Simulation summary

1. Cu2HgSiS4 in Pmn21, no. 31, Ga_Cu, sublattice concentration 1/8: DFT (LDA) (remark: doubtful) calculated max. energy gap near EF 0.271 eV
2. In2Ga2Al3Sb7 (indium gallium aluminum antimonide) in Imm2, no. 44, neutral Ga_In, supercell of 28 atoms: DFT-HSE06 calculated max. energy gap near EF 1.046 eV, calculated energy gap between occupied and unoccupied states 1.046 eV
3. Nb2S9 in P-1, Te substituting for S (site 5 of 9), 5.56% Te: HSE06+D3(BJ) calculated max. energy gap near EF 1.722 eV, calculated energy gap between occupied and unoccupied states 1.722 eV
4. Pd2GeO6, As_O (next to 2 Ge and 1 Pd) in a sheet, sublattice concentration 1/30: DFT-HSE06 calculated max. energy gap near EF 1.481 eV, calculated energy gap between occupied and unoccupied states 1.481 eV, total magnetic moment per cell 1 μ_B, largest single-site spin moment (m_max) 0.378 μ_B
5. galena (PbS), Au_Pb, sublattice concentration 1/16: rMS-RPBEl calculated max. energy gap near EF 0.502 eV, calculated energy gap between occupied and unoccupied states 0.000 eV; vs measured: undoped PbS (galena, Fm-3m): band gap = 0.4 eV
6. In3Ga5Te4Se4 in Pm, no. 6, neutral Se_Te (site 4 of 4), supercell of 32 atoms: r2SCAN+D3(BJ) calculated max. energy gap near EF 0.870 eV, calculated energy gap between occupied and unoccupied states 0.870 eV
7. Al3BP3As in Pmm2, no. 25, Se_As, sublattice concentration 1/4: M06-SX calculated max. energy gap near EF 1.311 eV, calculated energy gap between occupied and unoccupied states 0.000 eV
8. InGa3Al2As6 (indium gallium aluminum arsenide) in P1, no. 1, Hg_In, sublattice concentration 1/4: AM05 calculated max. energy gap near EF 0.314 eV, calculated energy gap between occupied and unoccupied states 0.000 eV